| Crystal | Space group | Functional | Formation energy from the elements [eV per atom] |
|---|---|---|---|
| CaRhAs | P213 | r2SCAN | -0.95 |